formula  space group  system  theory  remark  result
B2 NiAl  Pm-3m  averaged over orientations, single crystal with fully diffuse surfaces  RPBE + a Boltzmann size-effect model  not checked against measurements; its bulk resistivity comes from a calculation that missed its lab check  electrical resistivity at T = 295 K for a square cross-section interconnect line with 5 nm width 22.1 uOhm cm; electrical resistivity at T = 295 K for a square cross-section interconnect line with 10 nm width 14.3 uOhm cm; electrical resistivity at T = 295 K for a square cross-section interconnect line with 20 nm width 10.2 uOhm cm; electrical resistivity at T = 295 K for a square cross-section interconnect line with 50 nm width 7.67 uOhm cm
NbPt3  P21/m  r2SCAN structure, axes a < b < c  HSE06 + Boltzmann transport with a constant mean free path  not checked against measurements  relative resistivity change in a transverse magnetic field (orbital effect, averaged over three axes, B times mean free path of 100 T nm) 1.6 %; relative resistivity change in a transverse magnetic field (orbital effect, averaged over three axes, B times mean free path of 1000 T nm) 50 %; longitudinal orbital magnetoresistance Δρ/ρ at Bℓ = 100 T nm, averaged over three axes 0.65 %; longitudinal orbital magnetoresistance Δρ/ρ at Bℓ = 1000 T nm, averaged over three axes 17 %
coincidence interface of Si-terminated NiSi2(111) with N-terminated TiN(111)  -  matched at 7:12 surface cells, rotated by 10.9°, TiN strained by -2.8% and -2.8%  PBEsol  the same calculation in r2SCAN missed its lab check; an idealized interface; a lower structure may exist; the parted face is only metastable  adhesion energy 2.69 J/m2; W_sep (each side retains its interfacial atoms) 3.13 J/m2
AlCl3 adsorbed on fluorinated bixbyite Y2O3(111) with 9.3 F per nm²  -  coverage 0.52 per nm², intact  RPBE-D3//r2SCAN+rVV10  not checked against measurements; one of several forms of this termination; counts from the monomer, though the vapour can be largely dimers  E_slab+ads − E_slab − E_ads,free -2.54 eV